First-principles data

compound & case & method & excess of the least direct gap over the band gap in PBE-1/2 on Cu 3d and S 3p [eV] \\
\hline
chalcopyrite CuBS$_{2}$ & shells: Cu 3d S 3p & PBE-1/2 on Cu 3d and S 3p & 0.02 \\